clean m-HfO$_2$($\bar{1}$11), O atom (in C12H10Co2O6; bonded to C, and to Hf of the surface; O-C 1.17 Å, O-surface Hf 2.55 Å; one of 2 alike) of reacted dicobalt hexacarbonyl tert-butylacetylene (rearranged), adsorption density 0.76 nm⁻² by r²SCAN ΔSCF on r²SCAN+rVV10 geometries (remark: its lab check passed, but had no case like this; other products may be lower; less sure, as electrons probably drifted into a level that the hole pulls down) -> core-level O 1s binding energy (from the vacuum level of the adsorbate-free surface, calibrated to one measured line) 538.91 eV, core-level O 1s binding-energy shift (relative to the substrate's own line) 3.43 eV, final-state (screening) part of the O 1s shift (relative to the substrate's own line) 0.45 eV
α-cristobalite SiO$_2$(101) slab with single (Q3) silanols at a coverage of 4.9 nm⁻², surface O atom (bonded to Si, and to Ti of the adsorbate; 0.3 Å below the adsorbate-free surface's top heavy atom) beside the adsorbed product of the step O-Ti(C5H5)(NMe2)2* + O3 → O-Ti(NMe2)2(C5H5O3)* (earlier: TiCp(NMe2)3 binds at O-H and loses NMe2 as HNMe2), adsorption density 0.61 nm⁻² by HSE06 ΔSCF on r²SCAN+rVV10 geometries (remark: its lab check passed, but had no case like this; the product may have lower forms) -> core-level O 1s binding energy (from the vacuum level of the adsorbate-free surface, calibrated to one measured line) 536.73 eV, core-level O 1s binding-energy shift (relative to the substrate's own line) -1.23 eV
hydroxylated m-ZrO$_2$($\bar{1}$11) slab with 4.5 bridge-bonded OH per nm² of surface, O atom (bonded to S, and to Zr of the surface) of intact adsorbed MeSO3H, adsorption density 0.75 nm⁻² by PBEsol ΔSCF on r²SCAN+rVV10 geometries (remark: its lab check passed, but had no case like this; at best metastable, as a reacted form is lower; a bond of the surface opens) -> core-level O 1s binding energy (from the vacuum level of the adsorbate-free surface, calibrated to one measured line) 537.15 eV, core-level O 1s binding-energy shift (relative to the substrate's own line) 2.32 eV